First-principles data

[PBEsol ΔSCF on r²SCAN+rVV10 geometries] pristine GaN(10-10), surface Ga atom (bonded to 3 N; 0.3 Å below the surface's top heavy atom; one of 6 alike) (remark: its lab check passed, but had no case like this; its calibration, in a metal, may not carry over): EB(Ga 2p3/2) (E_vac = 0, calibrated to one experimental line) = 1122.11 eV
[PBE0-D3(BJ)//ωB97X-D3(BJ)] gaseous Zn(NCO)2, name: bis(isocyanato)zinc (remark: not checked against measurements): vertical ionization energy = 10.42 eV, adiabatic ionization potential = 10.44 eV, electron affinity at the fixed neutral geometry = 0.28 eV, adiabatic electron affinity = 1.30 eV, VDE (anion) = 2.68 eV
[r²SCAN+rVV10] AlN(10-10) fully covered with Al–NH2 and N–H groups (one adsorbate per top-layer Al or N), band of the symmetric N-H stretch of weakly hydrogen-bonded NH2 bonded to Al (2 modes per cell) at the reacting site before the step N-H* + SiMe3(NMe2) → N-SiMe3* + HNMe2, supercell cross-section 0.9 nm² (remark: not checked against measurements): infrared intensity per cell for polarization perpendicular to the surface = 0.4 km/mol
[ωB97M-V//ωB97X-D3(BJ)] gas-phase dissociative ionization e⁻ + ScH(NHMe)2 → Sc(NHMe)2 + H⁺ + 2 e⁻ (remark: not checked against measurements): thermodynamic threshold energy at 0 K = 16.70 eV
[HSE06] Nb_Mo in free-standing monolayer 2H-MoS2 under 4% biaxial tensile strain: favored charge state with the Fermi energy at the gap centre = -1 e, upper end of the range of stable charges = 0.00 e, q_min (stable charge states) = -1 e
[LDA] In/Nb co-doped tetragonal HfO2 (P42/nmc) with 6.25% In and 6.25% Nb on the cation sites, unstressed, disorder represented by a single Hf28In2Nb2O64 quasirandom cell (remark: not checked against measurements; the tetragonal cell is distorted, and is tetragonal only on average): one third of the trace of the optical dielectric tensor = 5.26
[r²SCAN-D4//ωB97X-D3(BJ)] the gas-phase abstraction Ir(EtCp)(cod) + H → Ir(cyclo[CH2CH2CHCHCH2CHCHCH])(EtCp) + H2, cod: 1,5-cyclooctadiene (remark: the same calculation in ωB97M-V missed its lab check on transition metals' reaction enthalpies): reaction enthalpy ΔHr (298 K) = -68.9 kJ/mol
[RPBE on r²SCAN geometries] NiSi2 (Fm-3m), slip by [100] on (001), between atomic planes 1.31 Å apart, under 2% tensile biaxial strain in the plane (remark: not checked against measurements): unstable stacking fault energy γ_usf with relaxation only normal to the slip plane = 1368 mJ/m²
[r2SCAN] TiAl (P4/mmm, #123), S interstitial defect, S at its preferred site, with 4 Ti and 2 Al in its coordination shell (remark: run without spin, though r2SCAN would give the crystal moments): S Bader charge = -2.11 e, S Bader volume = 19.8 Å³
[PBEsol ΔSCF on r²SCAN geometries] amorphous HfO2 film with TiN(001) top and bottom electrodes and 5.2 × 10¹⁴ cm⁻² of extra oxygen, O atom (bonded to 1 Al at 1.90 Å, 1 Ti at 1.92 Å and 1 Hf at 2.09 Å; bonded to the added Al; 1.5 Å into the amorphous HfO2 from the electrode's outer plane) at Al on N's site (0.7 Å outside the electrode's outer plane) in a stack (remark: atoms' shifts narrowly missed their lab check; one small model of the interface; the stack has a lower, rebuilt form; includes a wider rearrangement of the stack; atoms move off their sites; the shift's zero is unsure by a few tenths of an eV): O 1s core-level shift relative to the mean binding energy 3 to 5.5 Å from the metal in defect-free amorphous HfO2 = 0.14 eV, frozen-orbital (initial-state) contribution to the O 1s BE shift relative to the mean line of defect-free amorphous HfO2 at 3–5.5 Å from the metal = 0.62 eV, O 1s final-state shift relative to the mean line of defect-free amorphous HfO2 between 3 and 5.5 Å from the metal = -0.48 eV
[RPBE//rev-vdW-DF2] reaction cyclo[C(CH2CH3)(SiH2)CHCHCHCH]* → (EtCp)* + SiH2* on Ni/Si-terminated NiSi(010) (axes b < a < c): activation barrier relative to the adsorbed reactant = 0.69 eV
[r²SCAN+rVV10] ZrCl4/α-Al2O3(0001) adsorption system, bare surface, undissociated, 0.73 molecules/nm² (remark: not checked against measurements): electronic adsorption energy ΔE_ads, exothermic negative = -4.38 eV
[PBEsol ΔSCF on r²SCAN+rVV10 geometries] low-cristobalite SiO2 (101) facet terminated by single silanols at 4.9/nm², Al atom (in CH4AlO; bonded to O and C, and to 2 O of the surface) of the adsorbed product of the step O-AlMe2* + H2O → O-AlMe(OH)* + CH4 (earlier: AlMe3 monomer binds at O-H and loses Me as CH4), θ = 0.61 nm⁻² (remark: not checked against measurements; the product may have lower forms): Al 2p3/2 chemical shift referenced to Al bonded to 3 C in trimethylaluminum (TMA) vapor = 0.19 eV
[rev-vdW-DF2] SiHSiH/Rh(111) adsorption system (remark: some starts fell apart, so it may be short-lived): net adsorbate charge (Bader partitioning of the electron density) = 1.49 e, adsorption-induced work function shift Δφ for a surface area of 1.01 nm² per adsorbate = -0.39 eV, highest harmonic vibrational frequency of the adsorbate = 2101 cm⁻¹
[r²SCAN+rVV10] clean molybdenum (110) surface, MoCl5 adsorbed on a full inhibitor layer of 3-hexyne (bound by hexyne → C6H9* + ½ H2; 3.3 per nm²), less one molecule per cell,, simulation cell cross-section 1.54 nm² (remark: not checked against measurements): molecular adsorption energy (negative if bound) = -5.07 eV
[PBE0-D3(BJ)] gas-phase reaction SiH2Me2 → SiHMe + CH4: ΔrH(298 K) = 232.1 kJ/mol, ΔS(298 K, 1 bar) for the reaction = 150 J/(mol K)
[HSE06 on r²SCAN geometries] amorphous indium gallium zinc oxide with an atomic ratio of In:Ga:Zn = 1:3:6, Zn atom (bonded to 5 O at 1.97 to 2.43 Å), non-defective cell, melt-quench realization 4 (remark: such values missed their lab check; a learned potential made the glass): ⁶⁷Zn quadrupolar coupling constant C_Q = 19.5 MHz
[HSE06 on r²SCAN geometries] a-InGaZnO4 (low density, 4.75 g/cc), O atom (bonded to 3 Ga; 3.39 Å from the defect) at an O vacancy (charge 0; the missing O was bonded to 1 In, 1 Ga and 1 Zn; nearest metals In at 1.5 Å, Zn at 1.7 Å, Ga at 2.7 Å, Zn at 2.9 Å and Zn at 3.5 Å) (remark: such values missed their lab check; a learned potential made the glass; includes a lasting rearrangement of the glass): C_Q(¹⁷O) = 3.18 MHz
[r²SCAN with HSE06 band edges + a hydrogenic model with r²SCAN's band mass] InN, Si interstitial defect (remark: an unsure finite-size correction; a lower state may be missing; this method missed its lab check): donor level (0/+1) above Ev = 0.67 eV, donor level (0/+1) below Ec = 0.01 eV
[LAK on r²SCAN geometries] amorphous In-Ga-Zn oxide (In:Ga:Zn = 10:1:1), O atom (bonded to 3 In; 3.59 Å from the defect) at an O vacancy (charge 0; the missing O was bonded to 3 In; nearest metals In at 1.3 Å, In at 1.9 Å, In at 2.5 Å, In at 3.6 Å and In at 3.6 Å) (remark: such values missed their lab check; a learned potential made the glass; includes a lasting rearrangement of the glass): C_Q(¹⁷O) = 4.37 MHz
[optB88-vdW//r²SCAN+rVV10] a-Si3N4 surface bearing 4.3 NH2 groups and 4.3 NH groups per nm², reaction MoF6 → MoF5* + F* (opening one of the surface's Si-N bonds), simulation cell cross-section 1.16 nm² (remark: not checked against measurements; its edge-sharing tetrahedra may be unusually reactive; one patch of a glass that a learned potential made; the slab has a lower form): reaction energy with the products still adsorbed, referenced to the separated reactants = -1.87 eV
[r²SCAN+rVV10] butanal adsorbed on W(110), with half a layer of O in threefold hollows (2×1), coverage 0.88 per nm², intact: shortest bond length between an C atom of the adsorbate and an W atom of the surface = 2.24 angstrom, shortest bond length between an O atom of the adsorbate and an W atom of the surface = 2.06 angstrom, largest change in d(C–O) from the free to the adsorbed molecule = 0.252 angstrom, largest change in d(C–H) from the free to the adsorbed molecule = -0.018 angstrom, largest Δr(C–C) upon adsorption = 0.014 angstrom
[r²SCAN + Kubo-Greenwood on PBEsol geometries] RuAl (Pm-3m, #221), C atoms dispersed at random in the lattice interstices, 2.8 defects per 100 lattice sites, static lattice, directionally averaged (remark: not checked against measurements): residual resistivity ρ0 = 10.3 μΩ·cm, concentration-normalised residual resistivity of the defects = 3.6 μΩ cm per % of sites
[HSE06] β-Ga2O3 (C2/m, #12), Ge substitutional on Ga neighboring the Ga vacancy, charge -1, spin 1/2, on the Ga site with 4 O at a mean 1.84 Å and the Ga site with 4 O at a mean 1.84 Å, about Cs symmetry, nucleus: Ga with 4 O at 1.84 Å, 4.23 Å from the atom with the most spin (remark: this charge is never the stable one; the isotropic part lacks core polarization): smallest-magnitude principal value of the ⁶⁹Ga hyperfine tensor = 2.66 MHz, gallium-69 hyperfine parameter along the principal axis of second-strongest coupling = 2.77 MHz, principal value of A(⁶⁹Ga) with the greatest magnitude = 12.4 MHz